DFT results

formula; space group; system; functional; result
FrCsPb2F6; Fm-3m; -0.8% biaxial strain parallel to (111); PET-MAD-S 1.6 (machine-learned potential); "strain energy per atom 0.484 meV atom⁻¹; mean biaxial stress (tension positive) -0.403 GPa"
YPdP; P63/mmc; +2% biaxial strain parallel to (0001); DFT (PBEsol); "strain energy per atom 11.80 meV atom⁻¹; mean biaxial stress (tension positive) 4.981 GPa"
wurtzite InN; -; -2.4% [11-20] uniaxial strain; DFT (LDA); "strain energy per atom 4.516 meV atom⁻¹; σ_uniaxial (tensile > 0) -3.890 GPa"
K2Li2TiSe4; C222; applied [100]–[001] shear of +0.75%; AM05; "strain energy per atom 0.053 meV atom⁻¹; shear component of the stress tensor 0.086 GPa"